MgZn5B2N6 (No. 139)
functional: HSE
remark: doubtful: it includes the strain energy of another functional's geometry
energy relative to the composition-weighted average of Mg3BN3 and Zn3BN3 in their P4/mmm forms: -14.48 meV/atom